{"formula": "ordered MgIn₀.₅Ga₀.₅I₃", "sg": "P2₁/m", "xc": "r²SCAN+rVV10", "mean atomic volume [Å^3/atom]": 35}
{"formula": "Pd₃Mg₄Sb₄", "sg": "P-43m", "xc": "r2SCAN", "mean atomic volume [Å^3/atom]": 22}
{"formula": "KSi₂", "sg": "P-3m1", "xc": "r²SCAN+rVV10", "mean atomic volume [Å^3/atom]": 25}
{"formula": "Ta₂TiCN₂", "sg": "P6₃/mmc", "xc": "r2SCAN", "mean atomic volume [Å^3/atom]": 10}